DFT results

1. fluorine-on-oxygen substitutional defect in InGaZnO4 (amorphous), charge +1, as a fluoride ion, with F bonded to Ga at 2.02 Å, Zn at 2.27 Å, In at 2.34 Å: r²SCAN (remark: a learned potential made the glass) harmonic frequency of the defect's highest localized mode with the host clamped 305 cm-1, Bader partial charge on that fluorine -0.80 e
2. F_i defect in amorphous In-Zn oxide, cation ratio In:Zn = 5:1, Q = -1, fluoride ion, CN = 3, r(In–F) = 2.17 Å, r(Zn–F) = 2.27/2.35 Å: r²SCAN (remark: a learned potential made the glass) harmonic frequency of the defect's highest localized mode with the host clamped 344 cm-1, Bader partial charge on that fluorine -0.81 e
3. one added water molecule (whole or as two hydroxyls) in amorphous Ga-Zn oxide (Ga:Zn = 1:5), charge 0, as two hydroxyls, with O bonded to Zn at 2.02 Å, Zn at 2.03 Å, Zn at 2.22 Å, and O bonded to Zn at 1.99 Å, Zn at 2.03 Å, Zn at 2.08 Å: r²SCAN (remark: a learned potential made the glass) harmonic frequency of the defect's highest localized mode with the host clamped 3194 cm-1, average Bader charge of those O atoms -1.29 e
4. Cl_i defect in amorphous In-Ga oxide, cation ratio In:Ga = 1:5, charge -1, as a chloride ion, with Cl bonded to Ga at 2.38 Å, Ga at 2.56 Å: r²SCAN (remark: a learned potential made the glass) harmonic frequency of the defect's highest localized mode with the host clamped 272 cm-1, Bader partial charge on that chlorine -0.66 e
5. interstitial O in amorphous In-Zn oxide (In:Zn = 1:1), charge -2, as an oxide ion, with O bonded to Zn at 1.98 Å, In at 2.02 Å, In at 2.19 Å: r²SCAN (remark: a learned potential made the glass) harmonic frequency of the defect's highest localized mode with the host clamped 632 cm-1, Bader partial charge on that oxygen -1.27 e
6. F interstitial in amorphous In-Ga-Zn-O (In:Ga:Zn = 3:1:1), charge: -1, species: fluoride, F neighbors: In 2.23 Å, In 2.35 Å, In 2.52 Å: r²SCAN (remark: a learned potential made the glass) harmonic frequency of the defect's highest localized mode with the host clamped 314 cm-1, Bader partial charge on that fluorine -0.82 e
7. F interstitial in amorphous In-Ga-Zn-O (In:Ga:Zn = 1:2:1), charge -1, as a fluoride ion, with F bonded to Zn at 1.98 Å, Ga at 1.99 Å, Zn at 2.10 Å: r²SCAN (remark: a learned potential made the glass) harmonic frequency of the defect's highest localized mode with the host clamped 436 cm-1, Bader partial charge on that fluorine -0.79 e
8. O-site F dopant in amorphous InGaZnO (In/Ga/Zn = 2/1/2), charge -1, as a fluoride ion, with two electrons trapped near it, with F bonded to Ga at 2.10 Å, In at 2.20 Å, In at 2.26 Å: r²SCAN (remark: a learned potential made the glass; in a larger cell the conduction band may take its electrons) harmonic frequency of the defect's highest localized mode with the host clamped 369 cm-1, Bader partial charge on that fluorine -0.81 e
9. O-site F dopant in amorphous InGaZnO (In/Ga/Zn = 2/3/1), +1 charge state, F as fluoride coordinated to Ga (1.92 Å) and In (2.13 Å): r²SCAN (remark: a learned potential made the glass) harmonic frequency of the defect's highest localized mode with the host clamped 463 cm-1, Bader partial charge on that fluorine -0.79 e
10. F_i defect in amorphous In-Ga oxide, cation ratio In:Ga = 2:1, charge: -1, species: fluoride, F neighbors: In 2.12 Å, In 2.29 Å, In 2.38 Å: r²SCAN (remark: a learned potential made the glass) harmonic frequency of the defect's highest localized mode with the host clamped 399 cm-1, Bader partial charge on that fluorine -0.81 e
11. N on O's site in amorphous In-Ga oxide (In:Ga = 1:1), charge -1, as a nitride ion, with N bonded to Ga at 1.85 Å, Ga at 1.92 Å, In at 2.13 Å, In at 2.13 Å: r²SCAN (remark: a learned potential made the glass) harmonic frequency of the defect's highest localized mode with the host clamped 775 cm-1, Bader partial charge on that nitrogen -1.56 e
12. O-site F dopant in amorphous InGaZnO (In/Ga/Zn = 4/2/3), fluoride-type F with two Ga nearest neighbors (1.91, 2.05 Å), defect in the +1 state: r²SCAN (remark: a learned potential made the glass) harmonic frequency of the defect's highest localized mode with the host clamped 454 cm-1, Bader partial charge on that fluorine -0.81 e
13. a-Ga2O3 with interstitial F, fluoride-type F with two Ga nearest neighbors (2.05, 2.05 Å), defect in the -1 state: r²SCAN (remark: a learned potential made the glass) harmonic frequency of the defect's highest localized mode with the host clamped 366 cm-1, Bader partial charge on that fluorine -0.81 e
14. interstitial F in amorphous In-Zn oxide (In:Zn = 1:2), charge -1, as a fluoride ion, with F bonded to In at 2.16 Å, In at 2.23 Å: r²SCAN (remark: a learned potential made the glass) harmonic frequency of the defect's highest localized mode with the host clamped 342 cm-1, Bader partial charge on that fluorine -0.80 e
15. one added water molecule (whole or as two hydroxyls) in amorphous In-Ga oxide (In:Ga = 1:2), charge 0, as two hydroxyls, with O bonded to Ga at 1.85 Å, Ga at 1.87 Å, and O bonded to In at 2.18 Å, In at 2.22 Å, Ga at 2.25 Å: r²SCAN (remark: a learned potential made the glass) harmonic frequency of the defect's highest localized mode with the host clamped 3497 cm-1, average Bader charge of those O atoms -1.31 e
16. interstitial F in amorphous In-Ga-Zn oxide (In:Ga:Zn = 1:1:4), charge -1, as a fluoride ion, with F bonded to Zn at 2.02 Å, Zn at 2.07 Å, In at 2.23 Å: r²SCAN (remark: a learned potential made the glass) harmonic frequency of the defect's highest localized mode with the host clamped 375 cm-1, Bader partial charge on that fluorine -0.80 e
17. O-site F dopant in amorphous InGaZnO (In/Ga/Zn = 2/2/1), charge -1, as a fluoride ion, with two electrons trapped near it, with F bonded to Zn at 2.05 Å, Zn at 2.13 Å, In at 2.49 Å: r²SCAN (remark: a learned potential made the glass; in a larger cell the conduction band may take its electrons) harmonic frequency of the defect's highest localized mode with the host clamped 304 cm-1, Bader partial charge on that fluorine -0.82 e
18. O-site F dopant in amorphous InGaZnO (In/Ga/Zn = 5/1/6), charge -1, as a fluoride ion, with two electrons trapped near it, with F bonded to Zn at 2.03 Å, In at 2.26 Å, In at 2.38 Å: r²SCAN (remark: a learned potential made the glass; in a larger cell the conduction band may take its electrons) harmonic frequency of the defect's highest localized mode with the host clamped 308 cm-1, Bader partial charge on that fluorine -0.81 e
19. Cl on O's site in amorphous In-Ga-Zn oxide (In:Ga:Zn = 2:1:1), charge +1, as a chloride ion, with Cl bonded to Ga at 2.30 Å, Zn at 2.40 Å, Ga at 2.45 Å: r²SCAN (remark: a learned potential made the glass) harmonic frequency of the defect's highest localized mode with the host clamped 307 cm-1, Bader partial charge on that chlorine -0.64 e
20. O-site F dopant in amorphous InGaZnO (In/Ga/Zn = 2/1/3), charge +1, as a fluoride ion, with F bonded to Zn at 2.13 Å, In at 2.20 Å, Zn at 2.21 Å, In at 2.58 Å: r²SCAN (remark: a learned potential made the glass) harmonic frequency of the defect's highest localized mode with the host clamped 349 cm-1, Bader partial charge on that fluorine -0.81 e
21. single H2O inserted into amorphous In-Ga-Zn oxide (1:3:6 cation ratio) as an intact molecule or an OH pair, charge 0, as two hydroxyls, with O bonded to Zn at 1.95 Å, Zn at 1.99 Å, Ga at 2.29 Å, and O bonded to Zn at 1.95 Å, Zn at 2.02 Å: r²SCAN (remark: a learned potential made the glass) harmonic frequency of the defect's highest localized mode with the host clamped 3660 cm-1, average Bader charge of those O atoms -1.27 e
22. substitutional fluorine impurity (F_O) in an amorphous oxide of In and Zn in the atomic ratio 2:1, charge: +1, species: fluoride, F neighbors: In 2.20 Å, In 2.28 Å, In 2.34 Å: r²SCAN (remark: a learned potential made the glass) harmonic frequency of the defect's highest localized mode with the host clamped 378 cm-1, Bader partial charge on that fluorine -0.81 e
23. interstitial F in amorphous In-Ga-Zn oxide (In:Ga:Zn = 1:3:2), charge -1, as a fluoride ion, with F bonded to Zn at 2.07 Å, Ga at 2.09 Å, Zn at 2.24 Å: r²SCAN (remark: a learned potential made the glass) harmonic frequency of the defect's highest localized mode with the host clamped 331 cm-1, Bader partial charge on that fluorine -0.81 e
24. interstitial O in amorphous In-Ga-Zn oxide (In:Ga:Zn = 3:2:1), charge -2, as an oxide ion, with O bonded to Ga at 1.87 Å, Zn at 1.96 Å, In at 2.12 Å: r²SCAN (remark: a learned potential made the glass) harmonic frequency of the defect's highest localized mode with the host clamped 577 cm-1, Bader partial charge on that oxygen -1.28 e